Simulation summary

Compound; Symmetry; Case; Theory; Remark; Result
2H-AlN; -; Hf-on-Al substitution next to a C-on-N substitution, charge -1, spin 1/2, about Cs symmetry, nucleus: Al with 4 N at 1.85 to 1.90 Å, 3.2 Å from the atom with the most spin, mean of 2 alike; PBEsol on HSE06 geometries; -; "²⁷Al quadrupolar coupling constant 2.12 MHz; net unpaired spin inside the atomic Voronoi polyhedron 0.009 electrons"
α-quartz SiO2; P3221; Al on Si's site next to Zr on Si's site, charge 0, spin 1/2, about C1 symmetry, nucleus: Al with 4 O at 1.69 to 1.80 Å, part of the defect, 1.8 Å from the atom with the most spin; PBEsol on HSE06 geometries; HSE06, which gave the structure, may spread the hole too far; "²⁷Al quadrupolar coupling constant 13.7 MHz; net unpaired spin inside the atomic Voronoi polyhedron -0.009 electrons"
theta-Al₂O₃; -; Si-on-Al substitution next to a Ga-on-Al substitution, charge 0, spin 1/2, on the Al site with 4 O at a mean 1.77 Å and the Al site with 4 O at a mean 1.77 Å, about C1 symmetry, nucleus: Al with 6 O at 1.80 to 2.02 Å, 3.28 Å from the atom with the most spin; DD-PBE0 on HSE06 geometries; this charge is never the stable one; "²⁷Al quadrupolar coupling constant -6.99 MHz; net unpaired spin inside the atomic Voronoi polyhedron 0.015 electrons"
beta-Ga₂O₃; C2/m, #12; Zn-on-Ga substitution next to an Al-on-Ga substitution, charge +1, spin 1, on the Ga site with 4 O at a mean 1.84 Å and the Ga site with 6 O at a mean 2.00 Å, about C1 symmetry, nucleus: Al with 6 O at 1.87 to 1.99 Å, part of the defect, 1.97 Å from the atom with the most spin; r2SCAN on HSE06 geometries; -; "²⁷Al quadrupolar coupling constant 2.76 MHz; net unpaired spin inside the atomic Voronoi polyhedron -0.006 electrons"
ZrHfO₄; Pc, #7; F-on-O substitution next to an Al-on-Zr substitution, polar orthorhombic phase, Hf and Zr in alternate (001) planes, charge +1, spin 1/2, on the O site with 2 Hf and 1 Zr at a mean 2.11 Å, about C1 symmetry, nucleus: Al with 5 O at 1.87 to 1.97 Å, part of the defect, 1.89 Å from the atom with the most spin; hybrid DFT (HSE06); a lower, rearranged state exists; "²⁷Al quadrupolar coupling constant 10.7 MHz; quadrupole asymmetry parameter 0.15; net unpaired spin inside the atomic Voronoi polyhedron -0.011 electrons; site-projected net spin of s character (PAW sphere) -0.004 electrons; net p-electron spin within the atom's projector augmented-wave sphere -0.005 electrons; N_d↑ − N_d↓ in the atom's PAW sphere -0.002 electrons"
monoclinic HfO₂; P2₁/c, #14; Ta-on-Hf substitution next to an Al-on-Hf substitution, charge +1, spin 1/2, about C1 symmetry, nucleus: Al with 6 O at 1.84 to 2.10 Å, part of the defect, 2.08 Å from the atom with the most spin; PBEsol on HSE06 geometries; "a lower, rearranged state exists; the sign means little, as η is near 1"; ²⁷Al quadrupolar coupling constant -5.31 MHz
Ge-I; -; substitutional N impurity next to a substitutional Al impurity, at the measured lattice, charge -1, spin 1/2, about Cs symmetry, nucleus: Al with 1 N at 1.90 Å and 3 Ge at 2.49 to 2.54 Å, part of the defect, 3.61 Å from the atom with the most spin; r2SCAN on HSE06 geometries; this charge is never the stable one; "²⁷Al quadrupolar coupling constant -5.98 MHz; net unpaired spin inside the atomic Voronoi polyhedron 0.009 electrons"